Simulation summary

| crystal | symmetry | functional | volume [Å³ per atom] |
|---|---|---|---|
| Li<sub>3</sub>SO<sub>4</sub>F | P-43m, no. 215 | DFT (r2SCAN) | 10.1 |